DFT results

At the r²SCAN level, Ba4Ir2O9 (P-3m1) shows a calculated full band gap of the gapped spin channel of 2.43 eV.